First-principles data

| Formula | Symmetry | System | Method | Remark | Result |
|---|---|---|---|---|---|
| V2WTiO8 | P2 | superlattice, 1/1 stacking | WC | - | electronic DOS in a window of about ±0.4 eV centered on the Fermi energy 0.466 states/eV per atom; spin polarization near the Fermi level 93.05 %; largest local magnetic moment (spin contribution) 1.397 μB |
| Al2GaTiSb2As2 | Pmm2 | superlattice, 4/4 stacking | r²SCAN | doubtful | electronic DOS in a window of about ±0.4 eV centered on the Fermi energy 0.273 states/eV per atom; spin polarization near the Fermi level 92.63 % |